Calculated properties

Formula  Space group  Functional  Formation energy [eV/atom]
Sc5Pd4Au  P4/mmm  r2SCAN meta-GGA  -0.91